DFT results

O-site vacancy in 5:1 In:Ti amorphous oxide (cation atomic ratio), n = 15 electron-trap sites, E_F = E_CBM; HSE06 (relaxed in HSE06) (remark: a learned potential made the glass; not checked against measurements; single trapped electrons weren't searched, and may be lower in hybrids); fraction of sites with stable charge state +2 80 %; fraction of sites with stable charge state 0 20 %
a-InGaZnO (In:Ga:Zn = 1:4:1), O atom (bonded to 2 Ga and 1 Zn; 3.10 Å from the defect) at an O vacancy (charge 0; the missing O was bonded to 1 In, 1 Ga and 1 Zn; nearest metals Ga at 1.5 Å, In at 1.6 Å, Zn at 2.2 Å, Ga at 3.3 Å and Ga at 3.6 Å); r2SCAN (remark: not checked against measurements; a learned potential made the glass; with the core hole its sign may differ); initial-state oxygen 1s core-electron binding energy minus its mean value in the film without defects -0.04 eV; initial-state chemical shift of the O 1s XPS binding energy from the same atom's defect-free value 0.26 eV
near-interface P vacancy, Al2O3 on In-terminated (001) InP, 4.9 Å into the InP from interface 2, the lower cation-terminated (001) face of InP against Al2O3, at a site bonded to 4 In; HSE06 (remark: one site in one model; a metastable level; this method missed its lab check); (0/-1) charge transition level above the VBM of InP 0.96 eV; thermodynamic transition level (0/-1), energy below the conduction band edge of InP 0.37 eV; ε(0/-1) − E_VBM, a-Al2O3 2.22 eV; thermodynamic transition level (0/-1), energy below the conduction band minimum of amorphous Al2O3 3.22 eV
amorphous GaZnO_x (Ga/Zn = 5/1), O atom (bonded to 3 Ga; to 2 Ga without the defect; 2.98 Å from the defect) at an O vacancy (charge +2; the missing O was bonded to 3 Ga; nearest metals Ga at 2.1 Å, Ga at 2.6 Å, Ga at 2.7 Å, Ga at 2.9 Å and Ga at 3.8 Å); r2SCAN (remark: not checked against measurements; a learned potential made the glass; includes a lasting rearrangement of the glass; without the cell's charged background, about 0.2 eV higher per unit of positive charge; with the core hole its sign may differ); initial-state oxygen 1s core-electron binding energy minus its mean value in the film without defects -0.12 eV; initial-state chemical shift of the O 1s XPS binding energy from the same atom's defect-free value 0.29 eV
hydroxyl-covered α-Al2O3(0001) surface bearing 15.3 bridging OH groups nm⁻², reaction Co(CO)3(NO) → Co(CO)2(NO)* + CO (neutral ligand's displacement), lateral cell area of 1.37 nm²; transition-state theory on HSE06-D3(BJ)//r²SCAN+rVV10 (remark: not checked against measurements; its electronic state is in doubt); log rate (base 10, s⁻¹ per free site) with the gas at 1 Torr as the initial state, at 100 °C -8.7; log rate (base 10, s⁻¹ per free site) with the gas at 1 Torr as the initial state, at 200 °C -6.5; log rate (base 10, s⁻¹ per free site) with the gas at 1 Torr as the initial state, at 300 °C -5.0; log rate (base 10, s⁻¹ per free site) with the gas at 1 Torr as the initial state, at 400 °C -4.0; log10(k/s⁻¹) from the adsorbed state at 100 °C -3.5; log10(k/s⁻¹) from the adsorbed state at 200 °C 0.1
In_n cluster (n = 4) on a 4H-SiC(0001) slab with all top Si atoms singly H-terminated, no reaction with the surface; rev-vdW-DF2 (remark: the same calculation in r2SCAN+rVV10 missed its lab check; a larger cell may hold a lower, longer shape); E(heaped or upright) − E(flat-lying) 0.40 eV
sp²-hybridized amorphous BN, reaction B-N + HBr → B-Br + H-N of one molecule with one B-N bond, product state at one 1.45 Å bond chosen for a low-energy transition state, attacked B bonded to 3 N, leaving N bonded to 3 B at 112° and 115° to that bond; r²SCAN+rVV10 (remark: the glass is a bond-switching model; the molecule splits at another bond first; the attacked bond doesn't fully break); separation between the B under attack and the departing N 1.69 Å; separation between the B under attack and the incoming molecule's Br 2.14 Å; r(Br_mol···H_transferred) 2.37 Å; distance d(N–H) between the leaving and transferred atoms 1.02 Å
rutile TiO2, W on the Ti site (W_Ti), overall spin moment 0 μB when the defect charge is +2, 1 μB when it is +1; DD-r²SCAN (remark: depends on the cell's size; such values missed their lab check); E_opt (vertical), electron photoionization to the conduction band from charge +1 1.44 eV
bare, unpassivated (-111) surface of the monoclinic polymorph of HfO2, C atom (bonded to H and 2 C; one of 5 alike) of intact adsorbed aniline, surface coverage 0.76 nm⁻²; r²SCAN ΔSCF on r²SCAN+rVV10 geometries (remark: not checked against measurements); C 1s XPS binding-energy shift w.r.t. C bonded to H and 2 C in gas-phase benzenamine, averaged over 5 such atoms 0.08 eV; initial-state part of the C 1s shift (relative to C bonded to H and 2 C in gaseous aniline, a mean over 5 such atoms) 1.26 eV; final-state (screening) part of the C 1s shift (relative to C bonded to H and 2 C in gaseous aniline, a mean over 5 such atoms) -1.18 eV
MoPt2-type WPt2; r2SCAN (remark: not checked against measurements); (ħω_p,a)² 68.8 eV²; (ħω_p,b)² 26.7 eV²; (ħω_p,c)² 15.6 eV²
Si(100)-(2×1):Cl with Cl–Si–Si–Cl dimers, I atom (in I3Ti; bonded to Ti; one of 3 alike) of reacted TiI4 (split into ClI3Ti (with Cl from the slab, with no bond to the surface) and I (on Si)), surface coverage 0.85 nm⁻²; PBEsol ΔSCF on r²SCAN+rVV10 geometries (remark: not checked against measurements; other products may be lower; less sure, as electrons probably drifted into a level that the hole pulls down); core-level I 3d5/2 binding-energy shift (relative to I bonded to Ti in gaseous titanium tetraiodide) -0.75 eV
monoclinic HfO2, space group P21/c, with La on 6.25% and P on 6.25% of cation sites, zero stress, one Hf28La2P2O64 special quasirandom structure (SQS); r²SCAN+rVV10 (remark: not checked against measurements; the polar phase is strongly distorted); ΔE vs. Pca2_1 -33.6 meV per formula unit
bilayer of GaSe-type GaInS2 (S-In-Ga-S from the bottom) on HfSe2 sliding from AbC AccA to AbC BaaB stacking, sites labeled bottom to top, uppercase for anions and lowercase for cations, strained to the same lattice parameter; HSE06-D3(BJ) on r²SCAN+rVV10 geometries (remark: not checked against measurements); change in the electrostatic potential step (top vacuum minus bottom vacuum) -36.4 mV; switchable 2D polarisation (half the magnitude of the change in vertical dipole per unit area) 0.161 pC/m
reaction Hf(HCl)CpNCl* → HfCpNCl* + HCl* on Hf/N-terminated HfN(100); optB88-vdW//rev-vdW-DF2 (remark: the same calculation in rev-vdW-DF2 missed its lab check; an earlier saddle may be higher; a reactant or product has no intact minimum); forward activation barrier from the adsorbed reactant 0.25 eV
hydroxylated wurtzite ZnO(0001) (5.6 bridging OH/nm²), Ti atom (in C9H21O3Ti; bonded to 3 O, and to 2 O of the surface) of the adsorbed product of the step O-H* + Ti(OiPr)4 → O-Ti(OiPr)3* + iPrOH, surface coverage 0.92 nm⁻²; r²SCAN ΔSCF on r²SCAN+rVV10 geometries (remark: its lab check passed, but had no case like this; the slab has an unscreened polarization field; the slab's own field lowers the top's lines by roughly 0.2 eV against the substrate's; its calibration, in a metal, may not carry over; the product may have lower forms; less sure for a transition metal in a compound); Ti 2p3/2 BE (vs. E_vac of the adsorbate-free surface, one-point calibration to experiment) 459.55 eV
SiH2(NHtBu)2 adsorbed on W(110), with half a layer of O in threefold hollows (2×1), coverage 0.59 × 10¹⁴ cm⁻², molecular state; rev-vdW-DF2 (remark: at best metastable, as a reacted form is lower in r2SCAN+rVV10); d_min(H_ads-W_surf) 1.92 Å